The (11-20) surface of Sn3C2Ge in P3m1 (3.8 Å film) was studied in r2SCAN meta-GGA, where its ionization potential equals 4.92 eV. Within r2SCAN meta-GGA, monoclinic ordered AlP<sub>0.75</sub>As<sub>0.25</sub> (010) in Cm, #8 (5.9 Å thick film) is found to have a mean distance to the nearest neighbour of 2.346 Å, a distance between the film's outermost nuclei of 4.437 Å and a shortest distance between two atoms of 2.308 Å. Within GGA-PBEsol, a neutral Sc-site vacancy (V<sub>Sc</sub>) in delafossite CuScO<sub>2</sub> in R-3m, #166 (28-atom host supercell, chemical potentials taken from the elemental phases) is found to have a formation energy of 10.54 eV. Ge substituting for Ga (site 1 of 2) in YScGaN3 in P3m1 (25% Ge) was studied in GGA-PBE, where its calculated widest gap near the Fermi level equals 0.546 eV and its calculated gap between filled and empty levels equals 0.000 eV. Within GGA-PBEsol, Cu2InGaO4 in P-3m1 (remark: doubtful) is found to have a mean electronic relative permittivity of 5.712 and a long-wavelength refractive index (mean over directions) of 2.390. Within r2SCAN meta-GGA, Ge substituting for Al in wurtzite AlN in P63mc (under +2.4% of biaxial strain in the (0001) plane, 1 in 36) (remark: doubtful) is found to have a net spin moment of the cell of 1 μB. Within GGA-PBE, rhombohedral MgNiO<sub>2</sub> (11-20) in R-3m, #166 (4.5 Å thick film) is found to have an ionization potential of 3.90 eV. CuO in P42/mmc was studied in GGA-PBE, where its density of states within about 0.4 eV of the Fermi level equals 0.559 states/eV per atom.